First-principles data

Calculations on monoclinic Ba$_2$TiOF$_6$ (Cc, no. 9) (+3% [010] uniaxial strain, lateral dimensions fixed) with PBEsol (remark: doubtful) yield a directionally averaged hole effective mass (harmonic mean) of 1.472 m0. With rev-vdW-DF2, we obtain for tetragonal ordered Ba$_{0.5}$Sr$_{0.5}$HfO$_3$ (P4/mmm, no. 123) (+2.4% [001] uniaxial strain, lateral dimensions fixed) (remark: doubtful) a directionally averaged hole effective mass (harmonic mean) of 1.188 m0. Calculations on rhombohedral ordered AlP$_{0.5}$As$_{0.5}$ (R3m, no. 160) with r2SCAN+D4 yield a directionally averaged hole effective mass (harmonic mean) of 0.310 m0. With PBE+D3(BJ), we obtain for zinc-blende aluminum arsenide (F$\bar{4}$3m, no. 216) (-2.4% [001] uniaxial strain) a directionally averaged hole effective mass (harmonic mean) of 0.259 m0, a strain energy of 2.962 meV/atom and a uniaxial stress (tension positive) of -1.675 GPa. Calculations on KLiH2Se2 (P-4m2) with RPBE+D3 yield a directionally averaged hole effective mass (harmonic mean) of 1.038 m0. With LAK, we obtain for tetragonal ordered Si$_{0.5}$Ge$_{2.5}$N$_4$ (I$\bar{4}$, no. 82) ((001) in-plane biaxial strain of +1.5%, no out-of-plane cell relaxation) (remark: doubtful) a directionally averaged hole effective mass (harmonic mean) of 1.555 m0. With PBEsol+D3, we obtain for orthorhombic LiH$_2$OCl (Cmcm, no. 63) (remark: doubtful) a directionally averaged hole effective mass (harmonic mean) of 1.341 m0. With PBEsol, we obtain for rhombohedral ordered Mg$_{0.8}$Zn$_{0.2}$O (R$\bar{3}$m, no. 166) a directionally averaged hole effective mass (harmonic mean) of 1.241 m0. With PBE, we obtain for hexagonal LiCuS (P6$_3$/mmc, no. 194) ((0001) biaxial strain, ε = +2%) a directionally averaged hole effective mass (harmonic mean) of 0.272 m0, a strain energy of 7.975 meV/atom and a mean biaxial stress (tension positive) of 4.042 GPa. Calculations on orthorhombic ordered Mg$_{0.25}$Zn$_{0.75}$O (Amm2, no. 38) ((010) in-plane biaxial strain of -3.6%, no out-of-plane cell relaxation) with PBEsol yield a directionally averaged hole effective mass (harmonic mean) of 0.647 m0, a strain energy of 34.63 meV/atom and a mean biaxial stress (tension positive) of -13.14 GPa. With GLLB-SC, we obtain for an atomically thin sheet of Bi$_2$ScSbSe$_2$Te$_4$ a directionally averaged hole effective mass (harmonic mean) of 0.557 m0. With mBJ, we obtain for La2GeSiO7 (Cm) (remark: doubtful) a directionally averaged hole effective mass (harmonic mean) of 2.268 m0. Calculations on Hf2S3Se (P3m1) (+1.5% biaxial strain in the (0001) plane) with PBE yield a directionally averaged hole effective mass (harmonic mean) of 0.313 m0. With PBEsol, we obtain for triclinic AgCd$_2$AlTe$_4$ (P1, no. 1) (remark: doubtful: the gap is so narrow that the bands may be inverted) a directionally averaged hole effective mass (harmonic mean) of 0.456 m0. With PBE, we obtain for In2ScAlO6 (Cm) (-3% uniaxial strain along [100], other dimensions held) (remark: doubtful) a directionally averaged hole effective mass (harmonic mean) of 2.992 m0. With PBEsol, we obtain for monoclinic ordered Ga$_{0.6}$Al$_{0.4}$P$_{0.8}$As$_{0.2}$ (Cm, no. 8) (+3% [001] uniaxial strain, lateral dimensions fixed) a directionally averaged hole effective mass (harmonic mean) of 0.240 m0, a strain energy of 8.981 meV/atom and a uniaxial stress (tension positive) of 4.665 GPa. With r2SCAN, we obtain for zircon-type scandium phosphate (I4$_1$/amd, no. 141) (-0.75% [110] uniaxial strain) (remark: doubtful) a directionally averaged hole effective mass (harmonic mean) of 2.409 m0. Calculations on rhombohedral ordered Rb$_{0.5}$Li$_{0.5}$TaO$_3$ (R32, no. 155) (at a pressure of 20 GPa) with GLLB-SC yield a directionally averaged hole effective mass (harmonic mean) of 1.524 m0. With SCAN, we obtain for defect chalcopyrite ZnGa2S4 (I-4) (-1% biaxial strain in the (001) plane) a directionally averaged hole effective mass (harmonic mean) of 0.477 m0. Calculations on orthorhombic Hf$_3$N$_2$O$_3$ (Cmcm, no. 63) with PBEsol yield a directionally averaged hole effective mass (harmonic mean) of 0.899 m0. With PBE, we obtain for rhombohedral BaPbOS (R3m, no. 160) (-2% [0001] uniaxial strain) (remark: doubtful) a directionally averaged hole effective mass (harmonic mean) of 0.774 m0. With r2SCAN+rVV10, we obtain for α-WSnO$_4$ ((010) biaxial strain, ε = +2.4%) (remark: doubtful) a directionally averaged hole effective mass (harmonic mean) of 2.570 m0. Calculations on rhombohedral CaSnF$_6$ (R$\bar{3}$, no. 148) with PBE (remark: doubtful) yield a directionally averaged hole effective mass (harmonic mean) of 6.668 m0. Calculations on orthorhombic Ti$_2$N$_2$O (Cmc2$_1$, no. 36) ((100) biaxial strain, ε = -1%) with PBEsol (remark: doubtful) yield a directionally averaged hole effective mass (harmonic mean) of 1.953 m0. With PBEsol, we obtain for orthorhombic PbCd$_2$SeTe$_2$ (Imm2, no. 44) a directionally averaged hole effective mass (harmonic mean) of 0.629 m0. With revTPSS, we obtain for orthorhombic Na$_2$FeO$_3$ (Cmc2$_1$, no. 36) a directionally averaged hole effective mass (harmonic mean) of 2.012 m0 and a largest local spin magnetic moment μ$_{spin}$ of 2.744 μ_B. With SCAN, we obtain for monoclinic ordered W$_{0.25}$Mo$_{0.75}$SSe (Pm, no. 6) ((001) biaxial strain, ε = +2%) a directionally averaged hole effective mass (harmonic mean) of 0.783 m0. With PBE, we obtain for an atomically thin sheet of CaH$_4$ZnO$_4$ (remark: doubtful) a directionally averaged hole effective mass (harmonic mean) of 1.305 m0. With PBEsol, we obtain for tetragonal ordered Ga$_{0.5}$Al$_{0.5}$P$_{0.25}$As$_{0.75}$ (P$\bar{4}$m2, no. 115) ((001) biaxial strain, ε = -1%) a directionally averaged hole effective mass (harmonic mean) of 0.192 m0, a strain energy of 1.636 meV/atom and a mean biaxial stress (tension positive) of -1.200 GPa. Calculations on tetragonal ordered W$_{0.75}$Mo$_{0.25}$O$_3$ (P4mm, no. 99) (at a pressure of 16 GPa) with PBEsol (remark: doubtful) yield a directionally averaged hole effective mass (harmonic mean) of 1.575 m0. With PBEsol, we obtain for CuAu-ordered Ga2AsP (P-4m2) a directionally averaged hole effective mass (harmonic mean) of 0.143 m0. Calculations on rhombohedral SrGa$_2$TiO$_6$ (R32, no. 155) with LAK (remark: doubtful) yield a directionally averaged hole effective mass (harmonic mean) of 2.075 m0.